Computed values

Calculations on AgAl3 (C2/m) (started as C2/m) with PBE yield a calculated band gap of 0.00 eV.

Calculations on rhombohedral GaAlN2 (#160) (under biaxial strain of +2% in the (11-20) plane) with HSE06@PBE yield a calculated band gap of 3.61 eV.

With PW91, we obtain for Ni2In-type Cu2In (at the lattice parameters of Ni2In) a calculated band gap of 0.00 eV.

Calculations on trigonal AuScAsCl (#156) with rev-vdW-DF2 yield a calculated band gap of 0.00 eV.

With HSE06@PBE, we obtain for HAlO2 (Cmc21) a calculated band gap of 7.22 eV.

As measured, MoC (NaCl type, Fm-3m) at ambient pressure has a band gap of 0 eV (a metal, no gap). Calculations on cubic molybdenum monocarbide (under an applied pressure of 10 GPa) with PBEsol yield a calculated band gap of 0.00 eV.

Calculations on Li2HCl (P4/mbm) with HSE06@PBE yield a calculated band gap of 3.81 eV.

With HSE06@PBE, we obtain for orthorhombic caustic soda (#57) (under biaxial strain of +0.75% in the (010) plane) a calculated band gap of 5.17 eV.

With HSE06, we obtain for a sheet of VSnSe4 (+1% uniaxial strain in its plane, at right angles to a shortest lattice vector) a calculated band gap of 0.00 eV.

Calculations on monoclinic In3Ga2AlN6 (#8) (ε_[001] = +1%, uniaxial) with HSE06@PBE yield a calculated band gap of 1.49 eV.

Calculations on tetragonal MgTe3 (#113) (-3% (001) biaxial strain, out-of-plane dimension fixed) with HSE06@PBE yield a calculated band gap of 0.71 eV.

Calculations on L10 PtZn (under biaxial strain of -1.2% in the (001) plane) with MS2 yield a calculated band gap of 0.00 eV.